First-principles data

Calculations on the (110) facet of tetragonal N2 Y1 Zr1 (space group P4/mmm) (9.4 Å slab) with WC (remark: doubtful) yield a vacuum work function of 1.7 eV.
Calculations on a neutral As-on-Al antisite in In3AlAs3Sb (space group Pm) (32-atom cell) with r²SCAN yield a computed widest gap in the density of states around EF of 0.489 eV and a computed energy gap between occupied and unoccupied states of 0.489 eV.